{"formula": "CuSiO3", "sg": "P63/m", "xc": "r2SCAN+U+rVV10", "remark": "the magnetic order is undecided", "largest atomic moment [μB]": 0.74, "magnetisation [T]": 0.00, "lead of parallel spins over the best other order [meV per magnetic atom]": -1}